Simulation summary

1. Cu₂SbAs (space group Amm2): r2SCAN mean Bader basin volume (Cu) 14.3 Å³, mean Bader basin volume (Sb) 25.4 Å³, mean Bader basin volume (As) 22.8 Å³
2. RhPd₃Sn₂ (space group Pmc2₁): r2SCAN mean Bader basin volume (Pd) 16.9 Å³, mean Bader basin volume (Rh) 17.3 Å³, mean Bader basin volume (Sn) 15.6 Å³
3. AlHf₃N₂ (space group P6₃/mmc): r2SCAN mean Bader basin volume (Al) 21.4 Å³, mean Bader basin volume (Hf) 13.5 Å³, mean Bader basin volume (N) 11.8 Å³
4. LaMoO₄ (space group I4₁/a): r2SCAN+U mean Bader basin volume (La) 17.6 Å³, mean Bader basin volume (Mo) 11.3 Å³, mean Bader basin volume (O) 14.1 Å³
5. Ca2MnTaO6 (space group P-1): r2SCAN+U mean Bader basin volume (Ca) 11.8 Å³, mean Bader basin volume (Mn) 7.7 Å³, mean Bader basin volume (Ta) 8.8 Å³, mean Bader basin volume (O) 13.0 Å³
6. Ta₃NbC₄ (space group Cmmm): r2SCAN mean Bader basin volume (Ta) 10.7 Å³, mean Bader basin volume (Nb) 10.8 Å³, mean Bader basin volume (C) 11.6 Å³
7. Pt₉Sn₂Ge (space group P4/mmm): r2SCAN mean Bader basin volume (Pt) 16.9 Å³, mean Bader basin volume (Sn) 13.5 Å³, mean Bader basin volume (Ge) 12.1 Å³
8. GdIr₄B₄ (space group P4₂/n): r2SCAN mean Bader basin volume (Gd) 16.4 Å³, mean Bader basin volume (Ir) 17.6 Å³, mean Bader basin volume (B) 7.1 Å³
9. C₁₀H₁₀N₈ (space group P2₁/c): r2SCAN+rVV10 mean Bader basin volume (C) 8.6 Å³, mean Bader basin volume (H) 4.7 Å³, mean Bader basin volume (N) 14.8 Å³
10. C14H13N3OS (space group P-1): r2SCAN+rVV10 mean Bader basin volume (C) 9.9 Å³, mean Bader basin volume (H) 5.8 Å³, mean Bader basin volume (O) 17.0 Å³, mean Bader basin volume (N) 14.0 Å³, mean Bader basin volume (S) 31.8 Å³
11. C₁₀H₈Ag₃ClN₂O₄S₂ (space group C2/c): r2SCAN+rVV10 mean Bader basin volume (Ag) 21.6 Å³, mean Bader basin volume (C) 10.3 Å³, mean Bader basin volume (O) 16.0 Å³, mean Bader basin volume (N) 12.8 Å³, mean Bader basin volume (H) 6.1 Å³, mean Bader basin volume (S) 20.6 Å³
12. CsInNpF₆ (space group P312): r2SCAN+U mean Bader basin volume (Cs) 38.7 Å³, mean Bader basin volume (In) 31.4 Å³, mean Bader basin volume (Np) 17.1 Å³, mean Bader basin volume (F) 19.2 Å³
13. CuPtGaO₄ (space group Imma): r2SCAN+U mean Bader basin volume (Cu) 13.5 Å³, mean Bader basin volume (Pt) 12.8 Å³, mean Bader basin volume (Ga) 7.1 Å³, mean Bader basin volume (O) 11.1 Å³
14. IrAsS (space group Pca2₁): r2SCAN mean Bader basin volume (Ir) 17.1 Å³, mean Bader basin volume (As) 15.5 Å³, mean Bader basin volume (S) 16.5 Å³
15. C6H4Cl2N2O (space group C2/c): r2SCAN+rVV10 mean Bader basin volume (C) 8.3 Å³, mean Bader basin volume (H) 4.8 Å³, mean Bader basin volume (O) 17.5 Å³, mean Bader basin volume (N) 14.2 Å³, mean Bader basin volume (Cl) 28.3 Å³
16. Y₄FeB₁₄ (space group P4/mnc): r2SCAN mean Bader basin volume (Y) 13.2 Å³, mean Bader basin volume (Fe) 10.4 Å³, mean Bader basin volume (B) 9.5 Å³
17. Ca₂AuSn₃ (space group Fmmm): r2SCAN mean Bader basin volume (Ca) 16.0 Å³, mean Bader basin volume (Au) 33.0 Å³, mean Bader basin volume (Sn) 34.3 Å³
18. Ba₂ZnF₆ (space group Cmce): r2SCAN mean Bader basin volume (Ba) 22.9 Å³, mean Bader basin volume (Zn) 8.5 Å³, mean Bader basin volume (F) 13.6 Å³
19. SrYb₄Si₅O₁₇ (space group P2₁/m): r2SCAN mean Bader basin volume (Sr) 18.7 Å³, mean Bader basin volume (Yb) 12.6 Å³, mean Bader basin volume (Si) 2.8 Å³, mean Bader basin volume (O) 15.6 Å³
20. La₃Al₂Ge₄ (space group C2/m): r2SCAN mean Bader basin volume (La) 23.7 Å³, mean Bader basin volume (Al) 12.1 Å³, mean Bader basin volume (Ge) 28.7 Å³
21. Ca6Rh2Pt (space group Immm): r2SCAN mean Bader basin volume (Ca) 17.3 Å³, mean Bader basin volume (Rh) 41.2 Å³, mean Bader basin volume (Pt) 49.4 Å³
22. In3SBr7 (space group P3m1): r2SCAN+rVV10 mean Bader basin volume (In) 15.3 Å³, mean Bader basin volume (S) 29.6 Å³, mean Bader basin volume (Br) 34.9 Å³
23. BaZnSn2F8 (space group P-1): r2SCAN+rVV10 mean Bader basin volume (Ba) 23.3 Å³, mean Bader basin volume (Zn) 9.1 Å³, mean Bader basin volume (Sn) 20.3 Å³, mean Bader basin volume (F) 13.8 Å³
24. Sc3Ga5 (space group Pnma): r2SCAN mean Bader basin volume (Sc) 12.0 Å³, mean Bader basin volume (Ga) 21.7 Å³